Calculated properties

[PBEsol + Landauer transport] Ti at the (10-13)[1-210] symmetric tilt grain boundary in hcp Ru, substituting for Ru, 4.5 solute atoms per nm² (remark: the same calculation in r2SCAN missed its lab check on pure metals' clean boundaries; may not be converged): solute-induced increase in specific grain boundary resistance = 0.187 fΩ m², area-normalized resistance = 0.507 fΩ m², electron reflection coefficient R (mean) = 47.0 %, Landauer conductance divided by cross-sectional area = 0.9268 ×10¹⁵ S/m²
[PBEsol + Landauer transport] N solute at the Σ9 (221)[1-10] STGB in bcc Mo, interstitial impurity, 1.12 impurity atoms per nm² (remark: the same calculation in r2SCAN missed its lab check on pure metals' clean boundaries; may not be converged): solute-induced increase in specific grain boundary resistance = 0.017 fΩ m², area-normalized resistance = 0.863 fΩ m², electron reflection coefficient R (mean) = 51.6 %, Landauer conductance divided by cross-sectional area = 0.5986 ×10¹⁵ S/m²
[r2SCAN + Landauer transport] Mg solute at the Σ13(320)[001] symmetric tilt grain boundary of fcc Cu, replacing Cu, 1.45 solute atoms per nm² (remark: this method missed its lab check on pure metals' clean boundaries; may not be converged): solute-induced increase in specific grain boundary resistance = 0.015 fΩ m², area-normalized resistance = 0.132 fΩ m², electron reflection coefficient R (mean) = 13.4 %, Landauer conductance divided by cross-sectional area = 1.010 ×10¹⁵ S/m²
[r2SCAN + Landauer transport] Ru at the Σ5 (210)[001] symmetric tilt grain boundary in fcc Rh, substituting for Rh, 3.1 solute atoms per nm² (remark: this method missed its lab check on pure metals' clean boundaries; may not be converged): solute-induced increase in specific grain boundary resistance = 0.068 fΩ m², area-normalized resistance = 0.377 fΩ m², electron reflection coefficient R (mean) = 47.1 %, Landauer conductance divided by cross-sectional area = 1.248 ×10¹⁵ S/m²
[PBEsol + Landauer transport] Cl substituting for Ru at the Σ3 (111)[1-10] symmetric tilt grain boundary in CsCl-type RuAl, 3.24 solute atoms per nm² (remark: the same calculation in r2SCAN missed its lab check on pure metals' clean boundaries; the solute changed the boundary's structure; the functionals differ widely on the added resistance; may not be converged): solute-induced increase in specific grain boundary resistance = -0.010 fΩ m², area-normalized resistance = 1.48 fΩ m², electron reflection coefficient R (mean) = 67.3 %, Landauer conductance divided by cross-sectional area = 0.4535 ×10¹⁵ S/m²
[PBEsol + Landauer transport] P occupying Ni sites at a symmetric tilt boundary in CsCl-type NiAl (Σ = 5, boundary plane (310), tilt axis [001]), with 1.29 solute atoms per square nanometre (remark: the same calculation in r2SCAN missed its lab check on pure metals' clean boundaries; may not be converged): solute-induced increase in specific grain boundary resistance = 0.17 fΩ m², area-normalized resistance = 0.725 fΩ m², electron reflection coefficient R (mean) = 42.2 %, Landauer conductance divided by cross-sectional area = 0.5816 ×10¹⁵ S/m²
[PBEsol + Landauer transport] C substituting for Si at the (101) twin boundary in MnP-type NiSi, 0.99 solute atoms per nm² (remark: the same calculation in r2SCAN missed its lab check on pure metals' clean boundaries; a lower structure may exist; may not be converged): solute-induced increase in specific grain boundary resistance = 0.44 fΩ m², area-normalized resistance = 2.05 fΩ m², electron reflection coefficient R (mean) = 56.4 %, Landauer conductance divided by cross-sectional area = 0.2757 ×10¹⁵ S/m²
[r2SCAN + Landauer transport] Mn replacing Si at the (011) twin boundary of C54-type TiSi2, 0.88 solute atoms per nm², with a the shortest axis and c the longest (remark: this method missed its lab check on pure metals' clean boundaries; what a magnetic solute adds depends strongly on the functional; the functionals differ on the solute's moment; may not be converged): solute-induced increase in specific grain boundary resistance = 0.244 fΩ m², area-normalized resistance = 1.07 fΩ m², electron reflection coefficient R (mean) = 39.6 %, Landauer conductance divided by cross-sectional area = 0.3696 ×10¹⁵ S/m²